First-principles data

| formula | symmetry | case | theory | remark | result | experiment |
|---|---|---|---|---|---|---|
| triclinic Lu2MnRhO6 | P-1 | - | HSE | - | enthalpy of formation -2.55 eV per atom | - |
| tetragonal AlAs | P4_2/mnm | - | HSE | - | calculated band gap E_g 2.07 eV | AlAs (F-43m): band gap = 2.16 eV (approximate) |
| InSn4Te2 | R3m | (01-15) surface | r²SCAN | - | surface energy per unit area 0.47 J m-2 | - |
| orthorhombic Dy2NiSi6 | Cmce | - | r²SCAN | - | shear modulus 89 GPa; Young's modulus of elasticity 213 GPa | - |
| Cu2Si2O5 | Cmcm | - | r²SCAN | - | mass density 3.09 g/cm³; formation energy with respect to competing phases 108 meV/atom; cohesive energy per atom 5.56 eV per atom | - |
| cubic CdSc2Se4 | Fd-3m | neutral Se vacancy | r2SCAN+rVV10 | - | change in total supercell magnetisation on introducing a vacancy 0.00 μ_B | - |
| tetragonal MoPd | P4/nmm | - | GGA-PBEsol | - | shear modulus 74 GPa; Young's modulus of elasticity 202 GPa | - |
| orthorhombic LuBiO4 | Cmmm | - | r2SCAN+rVV10 | - | enthalpy of formation -2.22 eV per atom | - |
| trigonal La2Hf3O9 | P-3c1 | - | r²SCAN | - | mass density 7.90 g/cm³; formation energy with respect to competing phases 87 meV/atom; cohesive energy per atom 7.50 eV per atom | - |
| CaGd7Al7SiO24 | P1 | - | r²SCAN | - | compression modulus 204 GPa | - |
| PdV2O6 | C2/c | - | r2SCAN+U+rVV10 | - | mass density 4.13 g/cm³; formation energy with respect to competing phases 40 meV/atom | - |
| hexagonal Cu2Th3S7 | P6_3 | (10-10) surface | r²SCAN | - | surface energy per unit area 0.75 J m-2 | - |
| triclinic Ti9N7 | P-1 | (1-20) surface | r²SCAN | - | workfunction 3.02 eV | - |
| orthorhombic Co7Ir3 | Amm2 | - | r²SCAN | - | compression modulus 212 GPa | - |
| trigonal Ac2SiF2 | P-3m1 | - | r2SCAN+rVV10 | - | magnetization M 0.00 Bohr magnetons per atom | - |
| monoclinic AgCuSb2Se4 | P2_1/m | - | r2SCAN+D4 | - | magnetization M 0.00 Bohr magnetons per atom | - |
| rhombohedral LaGeSe3 | R-3 | - | HSE06+D3 | - | enthalpy of formation -1.19 eV per atom | - |
| Li7TlGa8Te16 | P-4 | - | r²SCAN | - | mass density 4.71 g/cm³; formation energy with respect to competing phases 43 meV/atom; cohesive energy per atom 2.92 eV per atom | - |
| triclinic K2H2C(CO3) | P-1 | - | r2SCAN+rVV10 | - | atomic volume 13.3 Å^3/atom | - |
| orthorhombic Be11NiSe12 | Fdd2 | - | r2SCANh | - | max. atomic moment 1.49 μ_B; magnetisation μ_0M 0.00 T; energy by which FM order is favored over the best competing order -2 meV per magnetic atom | - |
| monoclinic Bi6CuZr6S19Cl5 | P2_1/m | face: (2 3 0) | a learned potential, on slabs that it relaxed and DFT didn't | - | Wulff-averaged surface energy from slabs optimized by a machine learning interatomic potential without DFT relaxation 0.29 J m-2; area fraction of the dominant facet family in the Wulff shape (MLIP-relaxed slabs, no DFT relaxation) 31 %; flatness of the equilibrium crystal shape from slabs relaxed with a machine-learning potential rather than DFT 1.14; elongation of the equilibrium crystal shape from slabs relaxed with a machine-learned potential rather than DFT 2.64; equilibrium morphology sphericity (slabs optimised by ML potential, not by DFT) 0.80 | - |
| SrPt4P6 | R-3 | - | r²SCAN | - | enthalpy of formation -0.91 eV per atom | - |
| Pd4B | Pm | - | r²SCAN | - | mass density 10.88 g/cm³; formation energy with respect to competing phases 30 meV/atom; cohesive energy per atom 4.73 eV per atom; electronic density of states at the Fermi level N(E_F) 0.37 per eV per atom | - |
| monoclinic NaBiS2 | P2/c | - | r2SCAN+rVV10 | - | enthalpy of formation -0.88 eV per atom | - |
| rhombohedral ordered Sr0.75Ca2.25N2 | R-3 | (40-41) surface | r2SCAN+U | - | valence band maximum below the vacuum level 2.23 eV | - |
| monoclinic SrCa2B12O21 | Pm | - | r²SCAN | - | mass density 3.57 g/cm³; formation energy with respect to competing phases 5 meV/atom; cohesive energy per atom 6.69 eV per atom | - |
| tetragonal NdBiO3 | P4/nmm | - | r2SCAN+U | - | enthalpy of formation -2.54 eV per atom | - |
| monoclinic YCu2ScS4 | P2/m | (211) surface | r²SCAN | - | surface energy per unit area 0.53 J m-2 | - |
| hexagonal Cs5Ti4O6F9 | P6_3/mmc | - | HSE | - | calculated band gap E_g 4.45 eV | - |
| rhombohedral TaTe2 | R3m | (0001) surface | r2SCAN+rVV10 | - | surface energy per unit area 0.19 J m-2 | - |
| anti-K2NiF4-type Sr4Sb2O | - | - | HSE | - | calculated band gap E_g 1.54 eV | - |
| rhombohedral Tm3AlO6 | R-3 | (21-31) surface | r²SCAN | may be polar | surface energy per unit area 1.46 J m-2 | - |